First-principles data

Formula	Symmetry	Case	Theory	Result
tetragonal CaSr3S4	#123	-	DFT-PBEsol	lowest ω_opt(Γ) (< 0 if imaginary) 62.80 cm^-1; orientationally averaged electronic relative permittivity ε_r,∞ 4.950; α_V/3 (300 K) 13.77 ppm/K; CTE perpendicular to c at room temperature 14.43 ppm/K; α_c at room temperature 12.45 ppm/K; mode-averaged Grüneisen parameter at room temperature 1.490
orthorhombic BiSbIn2O6	#31	+1% uniaxial strain along [001]	DFT-PBEsol	lowest ω_opt(Γ) (< 0 if imaginary) 63.78 cm^-1; orientationally averaged electronic relative permittivity ε_r,∞ 6.375; orientationally averaged refractive index in the long-wavelength limit 2.525
orthorhombic NbRu5	#65	on the lattice of NbNi5	DFT-r2SCAN	lowest ω_opt(Γ) (< 0 if imaginary) 210.6 cm^-1
trigonal TePBr	#156	-	DFT (LDA)	lowest ω_opt(Γ) (< 0 if imaginary) 92.19 cm^-1
rhombohedral Hf2In2N	#166	-	DFT-PBEsol	lowest ω_opt(Γ) (< 0 if imaginary) 54.63 cm^-1
hcp Pd	P63/mmc	-	DFT (LDA)	lowest ω_opt(Γ) (< 0 if imaginary) 71.40 cm^-1
orthorhombic BAl3P3Sb	#38	-	DFT-r2SCAN	lowest ω_opt(Γ) (< 0 if imaginary) 90.32 cm^-1
MAX-phase V2GaC	-	+2.4% uniaxial strain along [11-20]	DFT-HSE06	lowest ω_opt(Γ) (< 0 if imaginary) 101.1 cm^-1
trigonal AlSnSe3	#162	on the lattice of InSnSe3	r²SCAN+D3(BJ)	lowest ω_opt(Γ) (< 0 if imaginary) 48.36 cm^-1
RbMgSbCl6	P312	on the lattice of RbMgSbBr6	DFT-PBEsol	lowest ω_opt(Γ) (< 0 if imaginary) 21.17 cm^-1; orientationally averaged electronic relative permittivity ε_r,∞ 2.773; orientationally averaged refractive index in the long-wavelength limit 1.665; optical anisotropy Δn (n_e − n_o) -0.185
cubic SrMgIn2	#225	-	DFT-PBEsol	lowest ω_opt(Γ) (< 0 if imaginary) 76.58 cm^-1
Zr2NbCo2	Immm	+1.2% biaxial strain in the (001) plane	MACE-MPA-0 (machine-learned potential)	lowest ω_opt(Γ) (< 0 if imaginary) 90.37 cm^-1
rhombohedral RbAcSeTe	#160	-	DFT-PBEsol	lowest ω_opt(Γ) (< 0 if imaginary) 59.82 cm^-1; orientationally averaged electronic relative permittivity ε_r,∞ 5.510; orientationally averaged refractive index in the long-wavelength limit 2.347; optical anisotropy Δn (n_e − n_o) -0.318
L21 Co2FeAl	-	-2% biaxial strain in the (001) plane	EAM (force field)	lowest ω_opt(Γ) (< 0 if imaginary) 194.4 cm^-1
rhombohedral Cs3TeO3F3	#146	-	SevenNet-l3i5 (machine-learned potential)	lowest ω_opt(Γ) (< 0 if imaginary) 26.96 cm^-1
tetragonal CaMg2Ag2	#139	+1% biaxial strain in the (100) plane	DFT-PBEsol	lowest ω_opt(Γ) (< 0 if imaginary) 81.55 cm^-1